Calculated properties

At the RPBE//r²SCAN+rVV10 level, the reaction Al* + F* + CH3OH(g) → Al(OCH3)* + HF(g) at a top Al atom (originally bonded to 3 O and 3 F) on fluorinated α-Al$_{2}$O$_{3}$(0001), θ(F) = 15.3 nm⁻² (periodic surface cell, 1.37 nm² in area) (remark: not checked against measurements) shows a ligand-uptake reaction energy of 0.49 eV. According to r²SCAN+rVV10, the reaction Hf(NH2)3* + F* + NH3(g) → Hf(NH2)4* + HF(g) at a top Hf atom (originally bonded to already come out onto the surface, 6.3 Å from its site, and has 6 F) on fluorinated m-HfO$_{2}$($\bar{1}$11) with 18.3 F/nm² (after surface restructuring, in a cell of 1.31 nm²) (remark: not checked against measurements; the surface has many rebuilt forms, and lower ones may exist; the surface is metastable, as it has a lower form) has a ligand-uptake reaction energy of 1.05 eV. At the ωB97M-V//r²SCAN+rVV10 level, the reaction Al* + F* + HBr(g) → AlBr* + HF(g) at a top Al atom (originally bonded to 5 F) on amorphous AlF$_{3}$ (a-AlF$_{3}$) (periodic surface cell, 1.39 nm² in area) (remark: not checked against measurements; one site of one small amorphous model) shows a ligand-uptake reaction energy of 0.32 eV. According to r²SCAN+rVV10, the reaction Hf(OCH3)* + F* + Si(CH3)3(OCH3)(g) → Hf(OCH3)2* + SiF(CH3)3(g) at a top Hf atom (originally bonded to 6 F) on (100) HfF$_{4}$ surface (periodic surface cell, 1.52 nm² in area) (remark: not checked against measurements; a state may be metastable) has a ligand-uptake reaction energy of -0.31 eV.